At the DFT-r2SCAN level, MgSnP2 (No. 122) shows a static dielectric constant of 10.7. At the r2SCAN+U and HSE06 level, Sr2FeRuO6 (No. 12) shows a static dielectric constant of 35.1.